DFT results

| compound | symmetry | case | theory | remark | result |
|---|---|---|---|---|---|
| (0001)-oriented β-Si3N4 with surface concentrations of 6.0 × 10¹⁴ NH2/cm² and 6.0 × 10¹⁴ NH/cm² | - | C atom (bonded to 3 H and In; one of 3 alike) of intact adsorbed InMe3, θ = 0.67 nm⁻² | r2SCAN+rVV10 | - | r(C-H) 1.09 Å; r(C-In) 2.19 Å; z coordinate relative to the highest non-hydrogen atom of the slab without adsorbate 2.5 Å |
| amorphous InGaZnO4 (cooled at 270 K/ps) | - | O atom (neighbours Ga at 1.87 Å (which has 4 O), In at 2.14 Å (6 O), In at 2.25 Å (6 O), In at 2.33 Å (6 O)), defect-free, quenched sample 3, 1 eV broadening, energy scale calibrated to ZnO's measured peak | r2SCAN with half a core hole | not checked against measurements; a learned potential made the glass | oxygen K-edge photoabsorption cross section at peak 1 of 3 1.10 Mb; O K-edge XAS intensity at the top of peak 2 of 3 (as a cross section) 1.50 Mb; absolute height of the 3rd of 3 oxygen K-edge absorption peaks 0.38 Mb |
| CHOH* decomposition to CH* + OH* on an Si-terminated MnP-type RhSi(011) slab with axes labelled so that b < a < c | - | - | r2SCAN+rVV10//rev-vdW-DF2 | not checked against measurements | reaction energy at infinite separation of the adsorbed species -0.94 eV |
| neutral V atom interacting with a neutral Sb atom in vacuum | - | lowest electronic state found, positive when Sb carries the partial positive charge | scalar-relativistic r2SCAN | - | net electric dipole at a pair distance of 2 Å -3.48 D; net electric dipole at a pair distance of 2.2 Å -3.90 D; net electric dipole at a pair distance of 2.4 Å -4.05 D |
| a-In–Ga–Zn–O with cation ratio In:Ga:Zn = 3:1:2 | - | O atom (bonded to 1 In, 1 Ga and 1 Zn at 1.86 to 2.13 Å), melt-quench model no. 1, without defects | r2SCAN | such values missed their lab check; a learned potential made the glass | ¹⁷O quadrupole coupling C_Q (eQV_zz/h) 3.85 MHz; quadrupole asymmetry parameter η 0.77 |
| the reaction CH2C(O)O* + O* → CHC(O)O* + OH* on Ir(111) | - | - | rev-vdW-DF2 | not checked against measurements | reaction energy at infinite separation of the adsorbed species 0.39 eV |
| gaseous GeH2MeCl⁺ | - | doublet, cation of: chloro(methyl)germane | ωB97X-D3(BJ) | - | integrated Hirshfeld spin density on the methyl group 0.64; Hirshfeld ρs(Cl) 0.12 |
| rhombohedral BaTiO3 | R3m, No. 160 | aluminum atom occupying a titanium lattice site | HSE06 | the host's gap is unsure; not checked against measurements | (+1/-1) transition level above the valence band 0.98 eV; (+1/-1) transition level below the conduction band 3.31 eV |